4H-SiC, Cl dopant on a C site, 4H polytype, hexagonal (h) C site, charge -1, no free-carrier scattering, 1e20 defects/cm³ by r²SCAN + T-matrix and Boltzmann transport (remark: this method missed its lab check on dopants that give free carriers) => average defect scattering rate of 2 THz phonons from mass contrast alone 0.052 ns⁻¹, average defect scattering rate of 3 THz phonons from mass contrast alone 0.28 ns⁻¹, average defect scattering rate of 4 THz phonons from mass contrast alone 1.0 ns⁻¹, average defect scattering rate of 6 THz phonons from mass contrast alone 7.9 ns⁻¹, average defect scattering rate of 8 THz phonons from mass contrast alone 47 ns⁻¹, average defect scattering rate of 12 THz phonons from mass contrast alone 23 ns⁻¹